Computed values

r²SCAN run on a-InGaZnO4 at a low density of 5.24 g/cm³, O atom (bonded to 1 In and 2 Ga at 1.83 to 2.26 Å), quenched, defect-free, sample ID 6 (remark: such values missed their lab check; a learned potential made the glass) finished: ¹⁷O quadrupolar coupling constant C_Q = 5.22 MHz, asymmetry parameter η of the electric field gradient tensor = 0.38